DFT results

r²SCAN+rVV10 predicts that Ca₂PI in No. 166 has a rms displacement along one axis at 298 K (Ca) of 0.103 Å, a rms displacement along one axis at 298 K (P) of 0.097 Å and a rms displacement along one axis at 298 K (I) of 0.119 Å.
DFT-r2SCAN gives BaMg₃(CO₃)₄ in No. 155 a rms displacement along one axis at 298 K (Ba) of 0.094 Å, a rms displacement along one axis at 298 K (Mg) of 0.083 Å, a rms displacement along one axis at 298 K (C) of 0.080 Å and a rms displacement along one axis at 298 K (O) of 0.101 Å.
DFT-r2SCAN gives L12 CuAu₃ a rms displacement along one axis at 298 K (Cu) of 0.118 Å and a rms displacement along one axis at 298 K (Au) of 0.098 Å.
DFT-r2SCAN gives HfVSi in No. 129 a rms displacement along one axis at 298 K (Hf) of 0.058 Å, a rms displacement along one axis at 298 K (V) of 0.062 Å and a rms displacement along one axis at 298 K (Si) of 0.064 Å.
DFT-r2SCAN gives LaCu₃Rh₄O₁₂ in No. 204 a rms displacement along one axis at 298 K (La) of 0.067 Å, a rms displacement along one axis at 298 K (Cu) of 0.060 Å, a rms displacement along one axis at 298 K (Rh) of 0.052 Å and a rms displacement along one axis at 298 K (O) of 0.085 Å.
r²SCAN+rVV10 gives BiSiSe₃ in No. 148 a rms displacement along one axis at 298 K (Bi) of 0.131 Å, a rms displacement along one axis at 298 K (Si) of 0.113 Å and a rms displacement along one axis at 298 K (Se) of 0.124 Å.
r²SCAN+rVV10 predicts that Ba₃InSe₄Br in No. 140 has a rms displacement along one axis at 298 K (Ba) of 0.123 Å, a rms displacement along one axis at 298 K (In) of 0.104 Å, a rms displacement along one axis at 298 K (Se) of 0.126 Å and a rms displacement along one axis at 298 K (Br) of 0.156 Å.
r²SCAN+U gives LiCoF₄ in No. 14 a rms displacement along one axis at 298 K (Li) of 0.132 Å, a rms displacement along one axis at 298 K (Co) of 0.077 Å and a rms displacement along one axis at 298 K (F) of 0.106 Å.